Within DFT-PBEsol, a neutral Bi vacancy in Ge2BiSbTe5 (space group Cm) (36-atom cell) is found to have a mean radial shift ⟨Δr⟩ of the defect's first neighbours (negative if inward) of -0.022 Å and a maximum host-atom displacement Δr_max of 0.505 Å.
A neutral Ga-on-B antisite defect in calcite-type GaBO3 (40 atoms/cell) was studied in DFT-PBEsol, where its calculated largest energy gap near the Fermi level equals 3.438 eV and its calculated energy of the lowest unoccupied state relative to the highest occupied state equals 3.438 eV.
A freestanding sheet of rhombohedral GeSb2SeTe3 (space group R3m, No. 160) (thickness 1 layer) was studied in DFT (LDA), where its cleaving energy equals 0.47 J m⁻².
The (11-20) surface plane of trigonal AlBN2 (space group P3m1, No. 156) (film 4.3 angstroms in thickness) was studied in PBE0@PBE, where its E_vac − E_CBM equals 2.63 eV.